amorphous carbon-doped silicon oxide (SiCOH) with a methyl/Si molar ratio of one third (represented by Si30C10O55H30), one NH3 molecule, transition state with closest guest–host pair H···O at 1.85 Å, in one cell's bottleneck centred 2.13 Å from the nearest atom of the glass without the guest / r²SCAN+rVV10 (remark: the glass is a bond-switching model; what the saddle joins is unconfirmed; a lower path may be missing; the top is approximate, as no saddle converged) / 7th highest harmonic frequency from the guest-only partial Hessian 380 1/cm / 8th highest harmonic frequency from the guest-only partial Hessian 340 1/cm / 9th highest harmonic frequency from the guest-only partial Hessian 300 1/cm / 10th highest harmonic frequency from the guest-only partial Hessian 240 1/cm / 11th highest harmonic frequency from the guest-only partial Hessian 160 1/cm
beta-gallia (C2/m), Mg(Ga) defect, octahedrally coordinated Ga site, q = -1, defect density 1e20 cm⁻³, without phonon-carrier scattering, orientation-averaged / PBEsol (partly with r²SCAN force constants) + T-matrix and Boltzmann transport (remark: the same calculation in r2SCAN missed its lab check on dopants that give free carriers; the defect's scattering is probably a little low; probably a little high, from the phonon mesh) / suppression of the phonon thermal conductivity at 300 K 4.3 % / excess thermal resistivity at 300 K 2.6 m K/kW
amorphous mixed oxide of indium, gallium and zinc in the atomic proportions 3:1:1, O atom (bonded to 3 In and 1 Zn; 2.81 Å from the defect) at an O vacancy holding two H (charge 0; as two H on metals; the missing O was bonded to 2 In and 2 Zn; nearest metals Zn at 1.9 Å, In at 2.2 Å, Zn at 2.5 Å, In at 2.5 Å and Zn at 3.0 Å) / r²SCAN (remark: such values missed their lab check; a learned potential made the glass) / ¹⁷O quadrupolar coupling constant C_Q 3.11 MHz / asymmetry parameter of the nuclear quadrupole interaction 0.46
bare AlN(10-10) slab, etch step *NH + HCl(g) → Cl (on 1 Al) + *NH-H (HCl splitting its H-Cl bond; once the site has reacted with 1 HCl), computational cell spanning 0.93 nm² in the surface plane / r²SCAN+rVV10 (remark: charges from the smooth valence density) / transition-state Bader charge summed over all atoms of the incoming gas -0.12 e / net Bader charge on the atoms originating from the gas, with the products adsorbed -0.36 e
pair of neutral As and Br atoms in vacuum, lowest electronic state found, classical scattering, repulsive part of the potential, vs. center-of-mass energy / scalar-relativistic Hartree-Fock (remark: not checked against measurements) / diffusion cross section at 100 eV 4.31 Å² / diffusion cross section at 300 eV 2.59 Å² / diffusion cross section at 1000 eV 1.41 Å² / diffusion cross section at 3000 eV 0.738 Å²
polar o-phase (Pca21) Hf0.5Zr0.5O2 (111) film with 3 layers of metal ions and vacuum on both sides, c as the polar axis, Hf layers alternating with Zr layers, 45 Å² surface cell with 4 H2O added to each side and 1 H⁺ removed from the positive side and placed on the negative side / r²SCAN+rVV10 (remark: not checked against measurements) / avg. OH–cation bond length (CN 2, negative polar face) 2.22 Å / ⟨q_Bader⟩ for OH coordinated by 2 cations on the negative polar face -0.70 e / mean Bader charge of H2O bound to no cations (at the polarization's negative face) -0.02 e / average cation–H2O bond length for 1-fold coordinated H2O on the negative polar surface 2.34 Å / average net Bader charge of 1-fold cation-coordinated H2O at the negative polar surface 0.00 e
wolfram (Im-3m), Pb replacing W at the peak of the γ-surface path for a 1/2[11-1] displacement on (112) / r²SCAN / net atomic charge of Pb from Bader analysis, site nearest the fault plane -0.28 e / dNN(Pb), site closest to fault plane 2.768 Å / Bader charge on Pb in the bulk-like region far from the fault -0.26 e / Pb nearest-neighbour distance far from the fault plane 2.825 Å / relaxation volume far from the fault 5.7 Å3
second transition state in the aqueous cleavage of the Si-O bond of SiF3-OH by acid hydrolysis with H3O⁺, 3 further explicit waters, etchant at 1 mol/L, associative path; at this point: 2 H transfers / B3LYP-D4/C-PCM / distance between the central Si and the leaving O 1.720 Å / imaginary frequency magnitude 82 1/cm
pair of neutral He and Y atoms in vacuum, lowest state identified, negative values mean the yttrium end is negative / scalar-relativistic r²SCAN / dipole moment at R = 0.3 Å 0.28 D / dipole moment at R = 0.35 Å 0.16 D / dipole moment at R = 0.4 Å 0.04 D / dipole moment at R = 0.45 Å 0.09 D / dipole moment at R = 0.5 Å 0.26 D / dipole moment at R = 0.6 Å 0.75 D
oxygen interstitial defect in a-Ga-Zn-O, Ga/Zn = 2/1, at a site where it rests at charge 0 as a peroxide ion, with O bonded to Zn at 1.94 Å, Ga at 2.20 Å, and O bonded to Ga at 1.90 Å, Zn at 2.00 Å / HISS (remark: a learned potential made the glass; not checked against measurements, and a related check on crystals missed; a single hole may be bound too weakly; one site in one model) / effective Hubbard correlation energy U of the defect -0.86 eV
α-quartz silicon dioxide (P3221), V(O)–Hf(Si) complex, charge -1, spin 1/2, about C1 symmetry, nucleus: Hf with 3 O at 1.96 to 1.97 Å and 1 Si at 2.62 Å, part of the defect and with the most spin / r²SCAN on HSE06 geometries (remark: hardly checked against measurements for such a metal; a lower, rearranged state exists; the orbital term is left out, and may be large; the isotropic part lacks core polarization) / ¹⁷⁷Hf isotropic hyperfine parameter a_iso 52.0 MHz / dipolar ¹⁷⁷Hf hyperfine coupling constant T (A∥ = a_iso + 2T) 18.1 MHz
pair of neutral Kr and Cd atoms in vacuum, pair energy minus the sum of the isolated-atom energies, lowest state found / scalar-relativistic MP2 (remark: not checked against measurements) / pair potential V(r) at r = 1 Å 204.0 eV / pair potential V(r) at r = 1.1 Å 131.3 eV / pair potential V(r) at r = 1.2 Å 86.85 eV / pair potential V(r) at r = 1.3 Å 58.71 eV / pair potential V(r) at r = 1.4 Å 40.26 eV / pair potential V(r) at r = 1.5 Å 27.90 eV
clean CoSi2(111) with the surface stacking sequence Si/Co/Si, surface Co atom (bonded to 7 Si, and to Si of the adsorbate; 0.5 Å below the adsorbate-free surface's top heavy atom; one of 2 alike) beside reacted trisilylamine (split into H7NSi3 (on Co and Si), H (on Co) and H (on Co and Si)), adsorbed at a surface density of 0.91 × 10¹⁴ per cm² / r²SCAN on r²SCAN+rVV10 geometries (remark: other products may be lower) / Co Bader charge (ground state) -1.24 e / atoms-in-molecules (AIM) charge on Co with the core vacancy present and its charge counted -0.92 e
a-SiC:H (42 at.% H, Si40C44H60), one Ne atom, at the limiting aperture of a single model cell, centered 1.37 Å from the closest atom of the undeformed glass, with a nearest contact of 2.03 Å from diffusant Ne to network H / r²SCAN+rVV10 (remark: the glass is a bond-switching model) / length of the jump through the saddle point 7.2 Å / maximum net displacement of a glass atom in the jump over the barrier 0.1 Å / energy barrier for that single jump from its higher-energy side at coarser settings 0.47 eV / Em of that single hop from its lower-energy site (coarser settings) 0.49 eV
amorphous mixed oxide of indium, gallium and zinc in the atomic proportions 3:1:2, O atom (neighbours Zn at 1.83 Å (which has 3 O), In at 2.07 Å (6 O), In at 2.08 Å (5 O); 2.52 Å from the defect) at an O vacancy holding two H (charge +1; as two H on metals; the missing O was bonded to 2 In, 1 Ga and 1 Zn; nearest metals In at 2.1 Å, In at 2.1 Å, Ga at 2.3 Å, Zn at 2.8 Å and Ga at 3.3 Å) / LAK on r²SCAN geometries (remark: a learned potential made the glass; this form is never the stable one in HSE06) / Ns↑ − Ns↓ in the atom's PAW sphere 0.003 electrons / np↑ − np↓ within the atomic PAW sphere 0.129 electrons
TiO2:Al (rutile, 2 Al_Ti + 1 V_O in 8 f.u.), (001) film, biaxial strain ε = 0%, minimum-energy configuration among those sampled, Cm space group / r²SCAN+rVV10 (remark: not checked against measurements) / calculated electronic band gap 2.57 eV